compound & space group & system & theory & remark & ratio to the bulk's conductivity (at the same constant relaxation time) \\
\hline
AlIr & Pm3̄m & freestanding [111]-oriented nanowire, 0.96 nm in diameter,, 28-atom Al₁₄Ir₁₄ repeat unit, axial transport at 300 K & RPBE on rescaled r²SCAN geometries & not checked against measurements; functionals differ widely on its moments; very sensitive to the Fermi level & 0.460 \\